First-principles data

1. amorphous SiO₂ surface bearing 4.1 OH groups per nm², reaction O-H* + APTES → O-Si(OEt)2(C3H8N)* + EtOH (APTES = (3-aminopropyl)triethoxysilane), cell footprint 1.45 nm², gas pressure set to 10 Pa: transition-state theory on HSE06-D3(BJ)//r2SCAN+rVV10 (remark: r2SCAN+rVV10 missed its lab check on sticking probabilities; a lower path may exist; one patch of a glass that a learned potential made; the slab has a lower form; with estimated vibrations) Arrhenius activation energy of the reaction from the adsorbed state (250 °C) 1.25 eV, log10 of the rate constant of the reaction from the adsorbed state in s⁻¹ (250 °C) 0.8, log10 of the reverse rate constant in s⁻¹ (250 °C) 5.4, log10 of the reaction probability per collision (250 °C) -4.2
2. bare Ru(0001), reaction SiMe3(NEt2) → C7H18NSi* + H* (by C-H scission; SiMe3(NEt2) = (diethylamino)trimethylsilane), 1.01 nm² cell, gas at 10 Pa: transition-state theory on rev-vdW-DF2//r2SCAN+rVV10 (remark: this method missed its lab check on sticking probabilities) Arrhenius activation energy of the reaction from the adsorbed state (250 °C) 0.29 eV, log10 of the rate constant of the reaction from the adsorbed state in s⁻¹ (250 °C) 9.1, log10 of the reverse rate constant in s⁻¹ (250 °C) 3.2, log10 of the reaction probability per collision (250 °C) -0.7